Simulation summary

According to r2SCAN on HSE06 geometries, Ca on Al's site next to Zr on Al's site in alpha-Al2O3 (R-3c) (charge +1, spin 1/2, about C1 symmetry) has a net spin on all the Al atoms of -0.02 electrons, a net spin on all the Ca atoms of 0.02 electrons, a net spin on all the O atoms of 1.00 electrons and a net spin on all the Zr atoms of 0.00 electrons.
According to r2SCAN ΔSCF on r2SCAN+rVV10 geometries, a C atom (bonded to O and Mo, and to Pd of the surface; one of 2 alike) of intact adsorbed Mo(CO)6 on bare Pd(111) (coverage 0.95 per nm²) (remark: its lab check passed, but had no case like this; at best metastable, as a reacted form is lower) has a core-level C 1s binding energy (from the Fermi level, calibrated to one measured line) of 285.70 eV.
At the RPBE on r2SCAN geometries level, Bi on Ti's site in amorphous Ti38B25N37 (mean over sites) (remark: not checked against measurements; a learned potential made the glass; other atoms move most in some hops; some hops end in hardly any well; sites were chosen for an easy hop of the host's atom) shows a barrier to hop into a neighbouring Ti vacancy of 0.44 eV.
At the HSE06 on r2SCAN geometries level, a Zn atom (bonded to 4 O; to 5 O without the defect; 2.39 Å from the defect) at an O vacancy (charge +2; the missing O was bonded to 2 Ga and 1 Zn; nearest metals Ga at 2.3 Å, Zn at 2.4 Å, Ga at 2.6 Å, Ga at 3.5 Å and Ga at 3.6 Å) in non-crystalline In–Ga–Zn oxide with [In]:[Ga]:[Zn] = 1:4:1 (remark: such values missed their lab check; a learned potential made the glass) shows a quadrupole coupling C_Q of ⁶⁷Zn of 33.2 MHz.
According to RPBE//rev-vdW-DF2, the reaction Ru(CH2CHCHCH2)(PhEt)* → Ru(CH2CHCHCH2)* + PhEt* on Ru(10-15) precovered with 11.8 H per nm² (1.69 nm² cell, PhEt: ethylbenzene) has an energy of the transition state relative to the gas-phase reactant of 0.19 eV.
At the rev-vdW-DF2 level, the reaction ScCp3* → ScCp2* + (Cp)* on Al/Sc-terminated Al3Sc(111) precovered with 10.3 Sc per nm² (surface cell area 2.03 nm²) (remark: this method missed its lab check on clean surfaces' barriers; the program warned about an electronic state; only an estimate, as no saddle converged) shows an energy of the transition state relative to the gas-phase reactant of -3.69 eV.
According to r2SCAN meta-GGA, a v$_{Ga}$-Al$_{Ga}$ pair in wurtzite GaN (P6$_{3}$mc, no. 186) (net spin moment: 2 μB for charge -1, 1 μB for charge -2) has a mass-weighted displacement ΔQ between the charge states (-1/-2) of 1.35 amu^½ Å and a largest displacement of an atom between the charge states (-1/-2) of 0.08 Å.
At the r2SCAN on r2SCAN+rVV10 geometries level, an O atom (bonded to H and C, and to Ga of the surface) of intact adsorbed MeOH on bare In0.5Ga0.5As(110) (coverage 0.69 per nm²) (remark: the alloy is an ordered stand-in) shows a Bader charge of O (ground state) of -1.22 e, a Bader charge of O (with the core hole, counting its charge) of -0.79 e and an adsorbate's gain of Bader electrons with the core hole (which overstates the charge transfer) of 0.30.
According to rev-vdW-DF2, the band of the symmetric Hf-O stretch of O bonded to two Hf (mixed with the symmetric Hf-O stretch of OH bonded to two Hf; one mode per cell) at the reacting site after the step Hf-O-H* + HfCl4 → Hf-O-HfCl3* + HCl (earlier: HfCl4 binds at O-H and loses Cl as HCl, then H2O replaces the grafted group's Cl with OH, releasing HCl (three times)) on OH-terminated α-cristobalite SiO$_{2}$(101) with 4.9 single Si-OH groups per nm² (cell area 1.6 nm²) (remark: not checked against measurements; the product may have lower forms; less sure, as it couples to atoms that were held) has an infrared intensity (per cell, field normal to the surface) of 15 km/mol.
At the r2SCAN meta-GGA level, a Zn atom (bonded to 4 O and 1 H; to 4 O without the defect; 1.78 Å from the defect) at interstitial H (charge -1; as H on metal; nearest metals Zn at 1.7 Å, Zn at 1.8 Å, Zn at 1.9 Å, Ga at 3.5 Å and In at 3.5 Å) in non-crystalline In–Ga–Zn oxide with [In]:[Ga]:[Zn] = 2:1:3 (remark: not checked against measurements; a learned potential made the glass; usually not the lowest form at this charge; includes a lasting rearrangement of the glass; without the cell's charged background, about 0.2 eV higher per unit of positive charge; with the core hole its sign may differ) shows an initial-state Zn 1s binding-energy shift (relative to its element's mean in the defect-free film) of 0.31 eV and an initial-state Zn 1s binding-energy shift (relative to the same atom without the defect) of 0.61 eV.
According to HSE06 (relaxed in HSE06), vacant O site in amorphous In–Ga–Sn oxide (In:Ga:Sn = 4:1:1) (remark: a learned potential made the glass; not checked against measurements) has a standard deviation over sites of the lowest single-hop barrier (charge +2, the vacancy moves) of 0.43 eV.
At the PBEsol on r2SCAN geometries level, a neutral v$_{Si}$ center in IrSi (Pnma, no. 62) (chemical potentials bounded by the elemental phases or spontaneous vacancy formation, competing compounds not considered) (remark: not checked against measurements) shows a formation energy (Ir-rich) of 2.17 eV and a formation energy (Si-rich) of 3.62 eV.
According to harmonic transition-state theory on r2SCAN+rVV10//rev-vdW-DF2, Mo(PF$_{3}$)$_{5}$_ads → Mo(PF$_{3}$)$_{4}$_ads + PF$_{3}$_ads on Mo$_{2}$N(001) (β phase, Mo/N surface termination) (remark: the same calculation in rev-vdW-DF2 missed its lab check on barriers; the path may rise further; a lower path, on which other bonds change too, may exist; only an estimate, as no saddle converged) has a log10 of the forward rate constant in s⁻¹ (200 °C) of 6.7, a log10 of the forward rate constant in s⁻¹ (300 °C) of 7.7, a log10 of the forward rate constant in s⁻¹ (400 °C) of 8.3 and a log10 of the backward rate constant in s⁻¹ (300 °C, per site at unit coverages) of -5.4.
At the ωB97M-V//ωB97X-D3(BJ) level, the entrance-channel complex of the gas-phase Rh(NH$_{2}$)F$_{5}$ + NH$_{3}$ → Rh(NH$_{2}$)$_{2}$F$_{4}$ + HF protolysis (spin doublet) (remark: not checked against measurements; spin-contaminated) shows an enthalpy at 298 K relative to the separated reactants of -130.5 kJ/mol.
According to r2SCAN+rVV10, the reaction Si-H* + AlMe3 → Si-Me* + AlHMe2 (ligand's swap with surface hydrogen) on hydrogen-passivated Si(100)-2×1 surface with one H bonded to each dimer Si atom (1.18 nm² supercell) (remark: its k-points omit Γ, so the gap may be too wide) has a lowest unoccupied level of the slab (after the step, with any gaseous product gone, relative to vacuum) of -3.40 eV.
At the r2SCAN meta-GGA level, aluminum on Ni sites in the NiAl(110) / Si-terminated 3C-SiC(111) coincidence interface (interface area per antisite atom 1.16 nm², commensurate at 10:14 surface cells, 10.9° twist, SiC strains 1.4% / -0.6%) (remark: not checked against measurements; an idealized interface, with no sites tried inside the SiC; includes a transfer of charge that parted faces wouldn't have) shows a free-surface segregation energy from a substitutional site in bulk NiAl (negative if bound) (antisite atom on the SiC fracture surface) of -1.71 eV.